Simulation summary

With r2SCAN, we obtain for an O atom (bonded to 1 In and 2 Ga; 3.96 Å from the defect) at an O vacancy with one H 4.1 Å away (charge +1; as H on metal; the missing O was bonded to 3 Ga; the metals nearest to the vacant site are Ga at 2.2 Å, Ga at 2.6 Å, Ga at 2.9 Å, Ga at 3.1 Å and Ga at 3.1 Å) in amorphous In-Ga oxide (In:Ga = 1:5) (remark: not checked against measurements; a learned potential made the glass; without the cell's charged background, about 0.2 eV higher per unit of positive charge; with the core hole its sign may differ) an O 1s XPS binding energy shift (initial-state approximation) referenced to the mean of all O sites in the defect-free film of -0.40 eV and an initial-state chemical shift of the O 1s XPS binding energy from the same atom's defect-free value of -0.01 eV.
With r2SCAN, we obtain for an O atom (bonded to 1 In, 1 Ga and 1 Zn; 3.34 Å from the defect) at an O vacancy holding one H (charge -1; as H on metal; the missing O was bonded to 1 Ga and 3 Zn; nearest metals Ga at 1.8 Å, Zn at 2.0 Å, Zn at 2.0 Å, Zn at 2.6 Å and In at 3.3 Å) in amorphous In-Ga-Zn-O (In:Ga:Zn = 1:3:6) (remark: not checked against measurements; a learned potential made the glass; it may ionize in a larger cell; metals trap two of the electrons, and in HSE06 such forms are almost never as stable as charge +1; without the cell's charged background, about 0.2 eV higher per unit of positive charge; with the core hole its sign may differ) an O 1s XPS binding energy shift (initial-state approximation) referenced to the mean of all O sites in the defect-free film of -0.21 eV and an initial-state chemical shift of the O 1s XPS binding energy from the same atom's defect-free value of -0.16 eV.
With r2SCAN, we obtain for an O atom (bonded to 2 In and 1 Ga; 3.70 Å from the defect) at interstitial H (charge -1; as a hydroxyl; nearest metals Ga at 2.3 Å, In at 2.7 Å, In at 2.8 Å, In at 2.9 Å and In at 3.1 Å) in amorphous In-Ga-O with In:Ga = 3:1 (remark: not checked against measurements; a learned potential made the glass; metals trap two of the electrons, and in HSE06 such forms are almost never as stable as charge +1; includes a lasting rearrangement of the glass; without the cell's charged background, about 0.2 eV higher per unit of positive charge; with the core hole its sign may differ) an O 1s XPS binding energy shift (initial-state approximation) referenced to the mean of all O sites in the defect-free film of 0.10 eV and an initial-state chemical shift of the O 1s XPS binding energy from the same atom's defect-free value of -0.30 eV.
With r2SCAN, we obtain for an O atom (neighbours Ga at 1.82 Å (which has 4 O), In at 2.07 Å (5 O), In at 2.13 Å (5 O); 3.49 Å from the defect) at an O vacancy holding one H (charge +1; as H on metal; the missing O was bonded to 2 In and 2 Zn; nearest metals Zn at 1.7 Å, In at 2.0 Å, In at 2.6 Å, Zn at 2.8 Å and Zn at 3.0 Å) in amorphous In-Ga-Zn oxide (In:Ga:Zn = 5:1:6) (remark: not checked against measurements; a learned potential made the glass; without the cell's charged background, about 0.2 eV higher per unit of positive charge; with the core hole its sign may differ) an O 1s XPS binding energy shift (initial-state approximation) referenced to the mean of all O sites in the defect-free film of 0.13 eV and an initial-state chemical shift of the O 1s XPS binding energy from the same atom's defect-free value of -0.80 eV.
With r2SCAN, we obtain for an O atom (bonded to 3 In and 1 Zn; 2.77 Å from the defect) at interstitial H (charge -1; as H on metal; nearest metals In at 1.8 Å, Zn at 2.2 Å, In at 2.8 Å, In at 3.2 Å and In at 3.2 Å) in amorphous In-Ga-Zn-O (In:Ga:Zn = 10:1:1) (remark: not checked against measurements; a learned potential made the glass; usually not the lowest form at this charge; includes a lasting rearrangement of the glass; without the cell's charged background, about 0.2 eV higher per unit of positive charge; with the core hole its sign may differ) an O 1s XPS binding energy shift (initial-state approximation) referenced to the mean of all O sites in the defect-free film of 0.07 eV and an initial-state chemical shift of the O 1s XPS binding energy from the same atom's defect-free value of 0.00 eV.
With r2SCAN, we obtain for an O atom (bonded to 1 Ga and 3 Zn; 3.18 Å from the defect) at an O vacancy (charge 0; the missing O was bonded to 2 In and 2 Zn; nearest metals Zn at 1.6 Å, Zn at 1.7 Å, In at 2.0 Å, In at 2.3 Å and Ga at 3.3 Å) in amorphous In-Ga-Zn-O (In:Ga:Zn = 5:1:3) (remark: not checked against measurements; a learned potential made the glass; the structure isn't a minimum in HSE06; with the core hole its sign may differ) an O 1s XPS binding energy shift (initial-state approximation) referenced to the mean of all O sites in the defect-free film of 0.44 eV and an initial-state chemical shift of the O 1s XPS binding energy from the same atom's defect-free value of -0.19 eV.
Calculations on an O atom (bonded to 2 Ga and 1 Zn; 2.43 Å from the defect) at an O vacancy (charge +2; the missing O was bonded to 3 In and 1 Ga; nearest metals In at 2.2 Å, In at 2.3 Å, In at 2.5 Å, Ga at 2.6 Å and Ga at 3.1 Å) in amorphous In-Ga-Zn-O (In:Ga:Zn = 2:1:3) with r2SCAN (remark: not checked against measurements; a learned potential made the glass; without the cell's charged background, about 0.2 eV higher per unit of positive charge; with the core hole its sign may differ) yield an O 1s XPS binding energy shift (initial-state approximation) referenced to the mean of all O sites in the defect-free film of -0.13 eV and an initial-state chemical shift of the O 1s XPS binding energy from the same atom's defect-free value of -0.05 eV.
With r2SCAN, we obtain for an O atom (bonded to 2 In and 2 Zn; 3.97 Å from the defect) at interstitial H (charge +1; as a hydroxyl; nearest metals Zn at 2.3 Å, Zn at 2.4 Å, Zn at 2.8 Å, Zn at 2.8 Å and Zn at 2.8 Å) in amorphous In-Zn-O with In:Zn = 1:5 (remark: not checked against measurements; a learned potential made the glass; without the cell's charged background, about 0.2 eV higher per unit of positive charge; with the core hole its sign may differ) an O 1s XPS binding energy shift (initial-state approximation) referenced to the mean of all O sites in the defect-free film of -0.70 eV and an initial-state chemical shift of the O 1s XPS binding energy from the same atom's defect-free value of 0.03 eV.
Calculations on an O atom (bonded to 3 In; 3.75 Å from the defect) at interstitial H (charge -1; as a hydroxyl; nearest metals Zn at 2.4 Å, Zn at 2.5 Å, Zn at 2.5 Å, Zn at 2.5 Å and In at 3.1 Å) in amorphous In-Zn-O with In:Zn = 1:2 with r2SCAN (remark: not checked against measurements; a learned potential made the glass; it may ionize in a larger cell; metals trap two of the electrons, and in HSE06 such forms are almost never as stable as charge +1; includes a lasting rearrangement of the glass; without the cell's charged background, about 0.2 eV higher per unit of positive charge; with the core hole its sign may differ) yield an O 1s XPS binding energy shift (initial-state approximation) referenced to the mean of all O sites in the defect-free film of -0.22 eV and an initial-state chemical shift of the O 1s XPS binding energy from the same atom's defect-free value of 0.04 eV.
With r2SCAN, we obtain for an O atom (bonded to 3 Ga; 2.20 Å from the defect) at an O vacancy (charge +2; the missing O was bonded to 2 Ga and 1 Zn; nearest metals Ga at 1.6 Å, Ga at 2.4 Å, Zn at 2.8 Å, Ga at 3.4 Å and Ga at 3.6 Å) in amorphous Ga-Zn-O with Ga:Zn = 5:1 (remark: not checked against measurements; a learned potential made the glass; without the cell's charged background, about 0.2 eV higher per unit of positive charge; with the core hole its sign may differ) an O 1s XPS binding energy shift (initial-state approximation) referenced to the mean of all O sites in the defect-free film of -0.01 eV and an initial-state chemical shift of the O 1s XPS binding energy from the same atom's defect-free value of 0.31 eV.
With r2SCAN, we obtain for an O atom (bonded to 2 In and 1 Ga; 2.88 Å from the defect) at an O vacancy with one H 3.5 Å away (charge -1; as H on metal; the missing O was bonded to 3 In and 1 Ga; the metals nearest to the vacant site are In at 1.6 Å, In at 1.8 Å, In at 2.2 Å, Zn at 3.5 Å and Ga at 3.6 Å) in amorphous InGaZnO4 (remark: not checked against measurements; a learned potential made the glass; metals trap two of the electrons, and in HSE06 such forms are almost never as stable as charge +1; without the cell's charged background, about 0.2 eV higher per unit of positive charge; with the core hole its sign may differ) an O 1s XPS binding energy shift (initial-state approximation) referenced to the mean of all O sites in the defect-free film of -0.57 eV and an initial-state chemical shift of the O 1s XPS binding energy from the same atom's defect-free value of 0.00 eV.
Calculations on an O atom (bonded to 3 Ga; 2.83 Å from the defect) at an O vacancy holding one H (charge +1; as H on metal; the missing O was bonded to 3 Ga; nearest metals Ga at 1.8 Å, Ga at 2.2 Å, Ga at 2.3 Å, Ga at 3.1 Å and Ga at 3.6 Å) in glassy Ga₂O₃ with r2SCAN (remark: not checked against measurements; a learned potential made the glass; without the cell's charged background, about 0.2 eV higher per unit of positive charge; with the core hole its sign may differ) yield an O 1s XPS binding energy shift (initial-state approximation) referenced to the mean of all O sites in the defect-free film of -0.14 eV and an initial-state chemical shift of the O 1s XPS binding energy from the same atom's defect-free value of 0.01 eV.
Calculations on an O atom (bonded to 1 Ga and 2 Zn; to 2 Ga and 2 Zn without the defect; 1.75 Å from the defect) at an O vacancy (charge +2; the missing O was bonded to 2 Ga and 2 Zn; nearest metals Ga at 2.0 Å, Zn at 2.4 Å, Ga at 2.8 Å, Zn at 2.9 Å and Zn at 3.3 Å) in amorphous In-Ga-Zn-O (In:Ga:Zn = 1:4:1) with r2SCAN (remark: not checked against measurements; a learned potential made the glass; without the cell's charged background, about 0.2 eV higher per unit of positive charge; with the core hole its sign may differ) yield an O 1s XPS binding energy shift (initial-state approximation) referenced to the mean of all O sites in the defect-free film of 0.02 eV and an initial-state chemical shift of the O 1s XPS binding energy from the same atom's defect-free value of 0.26 eV.
Calculations on an O atom (bonded to 1 In, 1 Ga and 2 Zn; 1.91 Å from the defect) at interstitial H (charge +1; as a hydroxyl; nearest metals Zn at 2.4 Å, Zn at 2.4 Å, Zn at 2.5 Å, Zn at 2.7 Å and In at 2.7 Å) in amorphous In-Ga-Zn-O (In:Ga:Zn = 1:1:4) with r2SCAN (remark: not checked against measurements; a learned potential made the glass; without the cell's charged background, about 0.2 eV higher per unit of positive charge; with the core hole its sign may differ) yield an O 1s XPS binding energy shift (initial-state approximation) referenced to the mean of all O sites in the defect-free film of 0.75 eV and an initial-state chemical shift of the O 1s XPS binding energy from the same atom's defect-free value of 0.35 eV.
With r2SCAN, we obtain for an O atom (bonded to 1 In and 2 Ga; 3.29 Å from the defect) at interstitial H (charge -1; as a hydroxyl; nearest metals In at 2.6 Å, In at 2.6 Å, Ga at 2.7 Å, In at 2.7 Å and Ga at 3.0 Å) in amorphous In-Ga-Zn oxide (In:Ga:Zn = 3:2:1) (remark: not checked against measurements; a learned potential made the glass; it may ionize in a larger cell; metals trap two of the electrons, and in HSE06 such forms are almost never as stable as charge +1; without the cell's charged background, about 0.2 eV higher per unit of positive charge; with the core hole its sign may differ) an O 1s XPS binding energy shift (initial-state approximation) referenced to the mean of all O sites in the defect-free film of 0.32 eV and an initial-state chemical shift of the O 1s XPS binding energy from the same atom's defect-free value of -0.07 eV.
With r2SCAN, we obtain for an O atom (bonded to 2 In and 2 Zn; 3.02 Å from the defect) at an O vacancy with one H 4.2 Å away (charge +1; as H on metal; the missing O was bonded to 3 In and 1 Zn; the metals nearest to the vacant site are In at 2.0 Å, In at 2.3 Å, In at 2.5 Å, Zn at 2.6 Å and Zn at 2.6 Å) in amorphous In-Zn-O with In:Zn = 1:1 (remark: not checked against measurements; a learned potential made the glass; without the cell's charged background, about 0.2 eV higher per unit of positive charge; with the core hole its sign may differ) an O 1s XPS binding energy shift (initial-state approximation) referenced to the mean of all O sites in the defect-free film of 0.05 eV and an initial-state chemical shift of the O 1s XPS binding energy from the same atom's defect-free value of 0.20 eV.
With r2SCAN, we obtain for an O atom (bonded to 2 In, 1 Ga and 1 Zn; 3.65 Å from the defect) at an O vacancy holding two H (charge +2; as one H on metal and a hydroxyl; the missing O was bonded to 3 In and 1 Zn; nearest metals In at 2.1 Å, In at 2.2 Å, Zn at 2.7 Å, In at 2.7 Å and Zn at 2.9 Å) in amorphous In-Ga-Zn-O (In:Ga:Zn = 3:1:1) (remark: not checked against measurements; a learned potential made the glass; without the cell's charged background, about 0.2 eV higher per unit of positive charge; with the core hole its sign may differ) an O 1s XPS binding energy shift (initial-state approximation) referenced to the mean of all O sites in the defect-free film of 0.36 eV and an initial-state chemical shift of the O 1s XPS binding energy from the same atom's defect-free value of 0.15 eV.
Calculations on an O atom (bonded to 3 Ga; 3.14 Å from the defect) at an O vacancy (charge 0; the missing O was bonded to 2 Ga and 2 Zn; nearest metals Ga at 1.6 Å, Ga at 1.8 Å, Zn at 2.5 Å, Zn at 2.6 Å and Zn at 2.8 Å) in amorphous Ga-Zn oxide (Ga:Zn = 2:1) with r2SCAN (remark: not checked against measurements; a learned potential made the glass; with the core hole its sign may differ) yield an O 1s XPS binding energy shift (initial-state approximation) referenced to the mean of all O sites in the defect-free film of 0.09 eV and an initial-state chemical shift of the O 1s XPS binding energy from the same atom's defect-free value of 0.04 eV.
Calculations on an O atom (bonded to 1 Ga and 2 Zn; 3.64 Å from the defect) at interstitial H (charge -1; as H on metal; nearest metals Zn at 1.7 Å, Zn at 1.7 Å, Ga at 2.9 Å, Zn at 3.2 Å and Zn at 3.2 Å) in amorphous Ga-Zn oxide (Ga:Zn = 1:5) with r2SCAN (remark: not checked against measurements; a learned potential made the glass; usually not the lowest form at this charge; without the cell's charged background, about 0.2 eV higher per unit of positive charge; with the core hole its sign may differ) yield an O 1s XPS binding energy shift (initial-state approximation) referenced to the mean of all O sites in the defect-free film of -0.66 eV and an initial-state chemical shift of the O 1s XPS binding energy from the same atom's defect-free value of 0.00 eV.
Calculations on an O atom (bonded to 2 In and 1 Zn; to 2 In and 2 Zn without the defect; 3.03 Å from the defect) at interstitial H (charge -1; as a hydroxyl; nearest metals Zn at 2.4 Å, Zn at 2.7 Å, Zn at 2.7 Å, In at 2.8 Å and In at 2.9 Å) in amorphous In-Zn oxide (In:Zn = 2:1) with r2SCAN (remark: not checked against measurements; a learned potential made the glass; it may ionize in a larger cell; metals trap two of the electrons, and in HSE06 such forms are almost never as stable as charge +1; includes a lasting rearrangement of the glass; without the cell's charged background, about 0.2 eV higher per unit of positive charge; with the core hole its sign may differ) yield an O 1s XPS binding energy shift (initial-state approximation) referenced to the mean of all O sites in the defect-free film of -0.66 eV and an initial-state chemical shift of the O 1s XPS binding energy from the same atom's defect-free value of -0.83 eV.
With r2SCAN, we obtain for an O atom (bonded to 3 In; 2.89 Å from the defect) at an O vacancy holding one H (charge +1; as H on metal; the missing O was bonded to 1 In and 2 Ga; nearest metals Ga at 1.9 Å, Ga at 1.9 Å, In at 2.4 Å, In at 3.4 Å and Ga at 3.5 Å) in amorphous In-Ga-O with In:Ga = 1:1 (remark: not checked against measurements; a learned potential made the glass; without the cell's charged background, about 0.2 eV higher per unit of positive charge; with the core hole its sign may differ) an O 1s XPS binding energy shift (initial-state approximation) referenced to the mean of all O sites in the defect-free film of -0.14 eV and an initial-state chemical shift of the O 1s XPS binding energy from the same atom's defect-free value of 0.25 eV.
Calculations on an O atom (bonded to 1 Ga and 3 Zn; 3.04 Å from the defect) at an O vacancy (charge +2; the missing O was bonded to 1 In, 2 Ga and 1 Zn; nearest metals Ga at 2.1 Å, Ga at 2.3 Å, In at 2.7 Å, Ga at 3.0 Å and Zn at 3.0 Å) in amorphous In-Ga-Zn oxide (In:Ga:Zn = 2:1:1) with r2SCAN (remark: not checked against measurements; a learned potential made the glass; includes a lasting rearrangement of the glass; without the cell's charged background, about 0.2 eV higher per unit of positive charge; with the core hole its sign may differ) yield an O 1s XPS binding energy shift (initial-state approximation) referenced to the mean of all O sites in the defect-free film of 0.63 eV and an initial-state chemical shift of the O 1s XPS binding energy from the same atom's defect-free value of 0.13 eV.
With r2SCAN, we obtain for an O atom (neighbours Ga at 1.83 Å (which has 4 O), Ga at 1.92 Å (4 O), In at 2.36 Å (6 O), Zn at 2.42 Å (5 O)) in amorphous In-Ga-Zn-O (In:Ga:Zn = 2:3:1) (no defects, quench #7) (remark: not checked against measurements; a learned potential made the glass) an O 1s XPS binding energy shift (initial-state approximation) referenced to the mean of all O sites in the defect-free film of 0.38 eV.
With r2SCAN, we obtain for an O atom (bonded to 1 In, 1 Ga and 2 Zn; 2.62 Å from the defect) at an O vacancy holding two H (charge 0; as two H on metals; the missing O was bonded to 2 Ga and 2 Zn; nearest metals Zn at 1.9 Å, Ga at 2.0 Å, Ga at 2.1 Å, Zn at 2.4 Å and Zn at 3.4 Å) in amorphous In-Ga-Zn-O (In:Ga:Zn = 1:3:2) (remark: not checked against measurements; a learned potential made the glass; with the core hole its sign may differ) an O 1s XPS binding energy shift (initial-state approximation) referenced to the mean of all O sites in the defect-free film of 0.51 eV and an initial-state chemical shift of the O 1s XPS binding energy from the same atom's defect-free value of -0.07 eV.